Formula & Space group & Functional & Electron effective mass m* [m_e] \\
\hline
Ni2As2O7 & P1 & r2SCAN+U & 0.40 \\
Pb2PtPuO6 & C2/m & r2SCAN & 9.80 \\
Tc2SeS3 & P-1 & r2SCAN+rVV10 & 1.50 \\
Na2Li2SeS & P4mm & r2SCAN & 0.32 \\
NaLi2AsI6 & R3 & r2SCAN+rVV10 & 3.40 \\
Cs2CdZnCl6 & Fm-3m & r2SCAN+rVV10 & 0.27 \\
Rb2TaNbO6 & Fm-3m & r2SCAN & 0.47 \\
Hf3ZrO8 & P-1 & r2SCAN & 1.70 \\
CrPO4 & Pnma & r2SCAN+U & 9.20 \\
BiTeAt & P3m1 & r2SCAN+rVV10 & 0.32 \\
K6I5Br & C2/m & r2SCAN+rVV10 & 0.35 \\
Ag2CoAlF7 & P-1 & r2SCAN+U & 0.57 \\
Sr2EuSbO6 & P2_1/c & r2SCAN & 15.00 \\
KCr(CO3)2 & R-3 & r2SCAN+U & 4.20 \\
Nb(O2)F5 & Imm2 & r2SCAN+rVV10 & 4.70 \\
BiAl(BO3)2 & C2 & r2SCAN & 0.87 \\
Na2BeGeTe4 & I-4 & r2SCAN+rVV10 & 0.95 \\
YCo(CN)6 & P6_3/mmc & r2SCAN & 1.70 \\
Gd(SH)2Br & P21/m & r2SCAN+rVV10 & 0.78 \\
K2ZrAs2O6 & P-3m1 & r2SCAN & 0.89 \\
Sr2As2S5 & Pca2_1 & r2SCAN & 0.40 \\
Hf2CoRhSb2 & Pm & r2SCAN & 1.60 \\
Zr9VO20 & P1 & r2SCAN+U & 22.00 \\
Cs2CoNbS4 & P-1 & r2SCAN+rVV10 & 2.60 \\